HSE06 ΔSCF on r2SCAN+rVV10 geometries run on clean AlN(10-10) slab, Si atom (in C5H16NSi2; bonded to N and 2 C, and to N of the surface) of reacted SiMe3(NHSiMe3) (split into C5H16NSi2 (on Al and N) and CH3 (on Al)), coverage 0.59 per nm² (remark: its lab check passed, but had no case like this; other products may be lower) finished: Si 2p3/2 binding energy (referenced to the vacuum level of the adsorbate-free surface, calibrated to one measured line) = 106.27 eV
r2SCAN ΔSCF on r2SCAN+rVV10 geometries run on bare Mo(110) slab, C atom (bonded to 3 H and N; one of 4 alike) of intact adsorbed W(NtBu)2(NMe2)2, coverage 0.65 per nm² (remark: its lab check passed, but had no case like this; partly dissociated, with a bond stretched by over 18%; at best metastable, as a reacted form is lower) finished: EB(C 1s) (EF = 0, calibrated to one experimental line) = 285.28 eV
r2SCAN+rVV10 run on o-HfO2 (Pca2_1) anion-codoped with N (3.12% of the anion sites) and H (3.12% of the anion sites), stress-free, Hf32O60N2H2 cell (remark: not checked against measurements) finished: average high-frequency dielectric constant ε∞ = 4.85
r2SCAN ΔSCF on r2SCAN+rVV10 geometries run on bare NiSi(010), in the setting Pnma, whose b is the shortest axis, Cl atom (bonded to Ta; Cl-Ta 2.27 Å) of intact adsorbed TaCl5, coverage 0.89 per nm² (remark: not checked against measurements; the thin slab distorts; the surface is metastable, as it has a lower form; at best metastable, as a reacted form is lower) finished: ΔEB(Cl 2p3/2) + Φ(adsorbate-free surface), relative to the average over 5 Cl bonded to Ta in gaseous TaCl5 = -2.30 eV, initial-state part of the Cl 2p3/2 shift (relative to Cl bonded to Ta in gaseous TaCl5, a mean over 5 such atoms, after adding the adsorbate-free surface's work function) = -0.03 eV, final-state (screening) part of the Cl 2p3/2 shift (relative to Cl bonded to Ta in gaseous TaCl5, a mean over 5 such atoms, after adding the adsorbate-free surface's work function) = -2.27 eV
HSE06 on r2SCAN geometries run on amorphous In-Ga-O with In:Ga = 1:1, O atom (bonded to 3 Ga; 2.66 Å from the defect) at an O vacancy (charge +2; the missing O was bonded to 1 In and 2 Ga; nearest metals In at 2.4 Å, Ga at 2.9 Å, In at 3.3 Å, Ga at 3.4 Å and Ga at 3.5 Å) (remark: such values missed their lab check; a learned potential made the glass; includes a lasting rearrangement of the glass) finished: ¹⁷O quadrupole coupling C_Q (eQV_zz/h) = 5.05 MHz
TASK run on a Ga vacancy near the interface of Al2SiO5 on GaN(0001), 6.1 Å into the GaN from interface 1, the Ga face, (0001), of GaN against Al2SiO5, at a site bonded to 4 N (remark: one site in one model; the defect moves or rebonds away from this site; a broken-symmetry spin state; the same calculation in HSE06 missed its lab check) finished: effective electron correlation energy, U_eff, of the defect in charge state +1 = -0.49 eV
harmonic transition-state theory on rev-vdW-DF2 run on reaction H2* → 2 H* on Al-terminated Al3Ta(110) precovered with 10.0 C per nm², 1.4 nm² cell (remark: this method missed its lab check on clean surfaces' barriers; the surface itself rearranges; the layer rearranges into a lower form than its reference; counts from the reactant's rearranged layer; may include a further rebuilding of the surface; a lower path may have been missed) finished: 200 °C forward rate constant, log10(k/s⁻¹) = 6.2, 300 °C forward rate constant, log10(k/s⁻¹) = 6.8, 400 °C forward rate constant, log10(k/s⁻¹) = 7.1
DFT-r2SCAN run on titanium carbide (TiC) (space group Fm-3m), Li_Ti finished: Bader charge on Li = 0.84 e, local magnetic moment on Li = 0 μ_B, Ω_rel = 4.9 Å3, shortest Li-C interatomic distance = 1.89 angstrom